DFT results

ordered W₀.₅Mo₀.₅Se₀.₅Te₁.₅, Bi replacing Te (BiTe) (site 1 of 3) in a sheet, 1 of 18 replaced by r²SCAN => a-axis lattice constant 3.493 angstrom, cell length b 6.053 angstrom, thickness excluding van der Waals radii 3.847 angstrom, mean dopant-site bond length (CN = 3) 2.859 angstrom, relative change in area per atom -0.144 %
SrTeO₄ (C2/c) by GGA-PBEsol => a-axis lattice constant 7.340 angstrom, cell length b 11.32 angstrom, lattice parameter c 5.005 angstrom, crystal density 5.423 g cm⁻³, mean nearest-neighbour (NN) spacing 1.988 angstrom, ∠(a, c) of the conventional cell 124.7 degrees